| crystal | case | theory | result |
|---|---|---|---|
| first TS on the Zr–O cleavage pathway for F⁻ attack on the ZrO2 model cluster Zr(OH)2F-OZr(OH)3 in aqueous solution | 3 further explicit waters, etchant at 1 mol/L, a path on which the metal first binds the new group; at this point: Zr-F forms and H transfer | ωB97M-V/SMD//B3LYP-D4 | Wiberg index of the scissile Zr–O bond to the leaving group 0.61; intrinsic atomic orbital (IAO) charge on the Zr center 1.80 e; intrinsic atomic orbital (IAO) charge of the departing oxygen -0.84 e; forming-bond Zr–F Wiberg index 0.07 |
| second transition state (TS2) in the mechanism by which H3PO4 cleaves the Zr–O bond of ZrF3-OZr(OH)3 (a cluster representing ZrO2) in water | 3 further explicit waters, etchant at 1 mol/L, a path on which the metal first binds the new group; at this point: 2 H transfers | ωB97M-V/SMD//B3LYP-D4 | Wiberg index of the scissile Zr–O bond to the leaving group 0.73; intrinsic atomic orbital (IAO) charge on the Zr center 1.91 e; intrinsic atomic orbital (IAO) charge of the departing oxygen -0.82 e |
| first transition state (TS1) along the pathway by which H3PO4 breaks the Zr–O bond of ZrF3-OZr(OH)3 (a cluster representing ZrO2) in water | 3 further explicit waters, etchant at 1 mol/L, a path on which the metal first binds the new group; at this point: Zr-O forms | ωB97M-V/SMD//B3LYP-D4 | Wiberg index of the scissile Zr–O bond to the leaving group 0.97; intrinsic atomic orbital (IAO) charge on the Zr center 1.89 e; intrinsic atomic orbital (IAO) charge of the departing oxygen -0.79 e; forming-bond Zr–O Wiberg index 0.08 |
| the fourth transition state in the aqueous cleavage of the Zr-O bond of Zr(OH)3-OSi(OH)3 (a cluster model of a silicate of Zr) by HF2⁻ | 3 further explicit waters, etchant at 1 mol/L, a path on which the metal first binds the new group; at this point: Zr-O breaks | ωB97M-V/SMD//B3LYP-D4 | Wiberg index of the scissile Zr–O bond to the leaving group 0.06; intrinsic atomic orbital (IAO) charge on the Zr center 1.83 e; intrinsic atomic orbital (IAO) charge of the departing oxygen -0.90 e |
| initial intermediate in aqueous-phase Zr–O bond breaking by H2SO4 in the Zr(OH)3–OZr(OH)3 cluster model of ZrO2 | 3 further explicit waters, etchant at 1 mol/L, its parts already together, a path on which the metal first binds the new group; at this point: with the bond whole and a new group other than water on the metal | ωB97M-V/SMD//B3LYP-D4 | Wiberg index of the scissile Zr–O bond to the leaving group 0.49; intrinsic atomic orbital (IAO) charge on the Zr center 1.76 e; intrinsic atomic orbital (IAO) charge of the departing oxygen -0.82 e |
| third transition state in the aqueous cleavage of the Zr-O bond of Zr(OH)3-OZr(OH)3 (a cluster model of ZrO2) by H2O2 (keeping its O-O bond) | 3 further explicit waters, etchant at 1 mol/L, a path on which the metal first binds the new group; at this point: Zr-O forms and 3 H transfers | ωB97M-V/SMD//B3LYP-D4 | Wiberg index of the scissile Zr–O bond to the leaving group 0.81; intrinsic atomic orbital (IAO) charge on the Zr center 1.74 e; intrinsic atomic orbital (IAO) charge of the departing oxygen -0.84 e; forming-bond Zr–O Wiberg index 0.31 |
| fifth transition state in the aqueous cleavage of the Zr-O bond of Zr(OH)3-OZr(OH)3 (a cluster model of ZrO2) by H3PO4 | 3 further explicit waters, etchant at 1 mol/L, a path on which the metal first binds the new group; at this point: Zr-O breaks | ωB97M-V/SMD//B3LYP-D4 | Wiberg index of the scissile Zr–O bond to the leaving group 0.06; intrinsic atomic orbital (IAO) charge on the Zr center 1.78 e; intrinsic atomic orbital (IAO) charge of the departing oxygen -0.83 e |
| first transition state (TS1) along the pathway by which HF breaks the Zr–O bond of Zr(OH)2F-OZr(OH)3 (a cluster representing ZrO2) in water | 3 further explicit waters, etchant at 1 mol/L, a path on which the metal first binds the new group; at this point: Zr-F forms and H transfer | ωB97M-V/SMD//B3LYP-D4 | Wiberg index of the scissile Zr–O bond to the leaving group 0.27; intrinsic atomic orbital (IAO) charge on the Zr center 1.82 e; intrinsic atomic orbital (IAO) charge of the departing oxygen -0.79 e; forming-bond Zr–F Wiberg index 0.15 |
| INT2 for Zr–O bond cleavage in Zr(OH)3-OZr(OH)3 (ZrO2 cluster model) by aqueous HF2⁻ | 3 further explicit waters, etchant at 1 mol/L, a path on which the metal first binds the new group; at this point: with the bond whole and a new group other than water on the metal | ωB97M-V/SMD//B3LYP-D4 | Wiberg index of the scissile Zr–O bond to the leaving group 0.76; intrinsic atomic orbital (IAO) charge on the Zr center 1.75 e; intrinsic atomic orbital (IAO) charge of the departing oxygen -0.86 e |
| second intermediate in the aqueous cleavage of the Zr-O bond of Zr(OH)2F-OZr(OH)3 (a cluster model of ZrO2) by HF with H3O⁺ | 3 further explicit waters, etchant at 1 mol/L, its parts already together, a path on which the metal first binds the new group; at this point: with the bond whole and a new group other than water on the metal | ωB97M-V/SMD//B3LYP-D4 | Wiberg index of the scissile Zr–O bond to the leaving group 0.51; intrinsic atomic orbital (IAO) charge on the Zr center 1.87 e; intrinsic atomic orbital (IAO) charge of the departing oxygen -0.81 e |
| third intermediate in the aqueous cleavage of the Zr-O bond of Zr(OH)3-OZr(OH)3 (a cluster model of ZrO2) by H2O2 (keeping its O-O bond) | 3 further explicit waters, etchant at 1 mol/L, a path on which the metal first binds the new group; at this point: with the bond whole and a new group other than water on the metal | ωB97M-V/SMD//B3LYP-D4 | Wiberg index of the scissile Zr–O bond to the leaving group 0.47; intrinsic atomic orbital (IAO) charge on the Zr center 1.73 e; intrinsic atomic orbital (IAO) charge of the departing oxygen -0.83 e |
| first transition state in the aqueous cleavage of the Zr-O bond of Zr(OH)3-OSi(OH)3 (a cluster model of a silicate of Zr) by H2O2 (keeping its O-O bond) | 3 further explicit waters, etchant at 1 mol/L, a path on which the metal first binds the new group; at this point: Zr-O forms | ωB97M-V/SMD//B3LYP-D4 | Wiberg index of the scissile Zr–O bond to the leaving group 0.80; intrinsic atomic orbital (IAO) charge on the Zr center 1.79 e; intrinsic atomic orbital (IAO) charge of the departing oxygen -0.94 e; forming-bond Zr–O Wiberg index 0.07 |
| the second transition state in the aqueous cleavage of the Zr-O bond of Zr(OH)2F-OZr(OH)3 (a cluster model of ZrO2) by HF2⁻ | 3 further explicit waters, etchant at 1 mol/L, a path on which the metal first binds the new group; at this point: Zr-F forms | ωB97M-V/SMD//B3LYP-D4 | Wiberg index of the scissile Zr–O bond to the leaving group 0.49; intrinsic atomic orbital (IAO) charge on the Zr center 1.83 e; intrinsic atomic orbital (IAO) charge of the departing oxygen -0.82 e; forming-bond Zr–F Wiberg index 0.06 |
| second intermediate in the aqueous cleavage of the Zr-O bond of Zr(OH)3-OSi(OH)3 (a cluster model of a silicate of Zr) by F⁻ | 3 further explicit waters, etchant at 1 mol/L, a path on which the metal first binds the new group; at this point: with the bond whole and a new group other than water on the metal | ωB97M-V/SMD//B3LYP-D4 | Wiberg index of the scissile Zr–O bond to the leaving group 0.24; intrinsic atomic orbital (IAO) charge on the Zr center 1.75 e; intrinsic atomic orbital (IAO) charge of the departing oxygen -0.88 e; Wiberg bond order of the new Zr–F bond 0.60 |
| first transition state (TS1) along the pathway by which HCl breaks the Zr–O bond of Zr(OH)3-OZr(OH)3 (a cluster representing ZrO2) in water | 3 further explicit waters, etchant at 1 mol/L, its parts already together, a path on which the metal first binds the new group; at this point: Zr-Cl forms | ωB97M-V/SMD//B3LYP-D4 | Wiberg index of the scissile Zr–O bond to the leaving group 0.51; intrinsic atomic orbital (IAO) charge on the Zr center 1.76 e; intrinsic atomic orbital (IAO) charge of the departing oxygen -0.82 e; forming-bond Zr–Cl Wiberg index 0.13 |
| aqueous ZrF3-OZr(OH)3 | before any attack on the bond shown by the dash | ωB97M-V/SMD//B3LYP-D4 | Wiberg index of the scissile Zr–O bond to the leaving group 1.05; intrinsic atomic orbital (IAO) charge on the Zr center 2.01 e; intrinsic atomic orbital (IAO) charge of the departing oxygen -0.82 e; HOMO energy -11.290 eV; energy of the lowest unoccupied molecular orbital (which may be diffuse) 0.469 eV |
| the second transition state in the aqueous cleavage of the Zr-O bond of Zr(OH)3-OZr(OH)3 (a cluster model of ZrO2) by H2SO4 | 3 further explicit waters, etchant at 1 mol/L, its parts already together, a path on which the metal first binds the new group; at this point: H transfer | ωB97M-V/SMD//B3LYP-D4 | Wiberg index of the scissile Zr–O bond to the leaving group 0.28; intrinsic atomic orbital (IAO) charge on the Zr center 1.72 e; intrinsic atomic orbital (IAO) charge of the departing oxygen -0.77 e |
| transition state in the aqueous cleavage of the Zr-O bond of Zr(OH)3-OSi(OH)3 (a cluster model of a silicate of Zr) by acid hydrolysis with H3O⁺ | 3 further explicit waters, etchant at 1 mol/L, hydrolysis; at this point: Zr-O breaks | ωB97M-V/SMD//B3LYP-D4 | Wiberg index of the scissile Zr–O bond to the leaving group 0.05; intrinsic atomic orbital (IAO) charge on the Zr center 1.85 e; intrinsic atomic orbital (IAO) charge of the departing oxygen -0.89 e |